First-principles data

Calculations on Ca$_{3}$SnGe$_{2}$Te$_{6}$ in #1 with OFR2 (remark: doubtful: it includes the strain energy of another functional's geometry) yield an energy of mixing from CaGeTe2 and CaSnTe2 in the Pm structure of 0.912 meV/atom.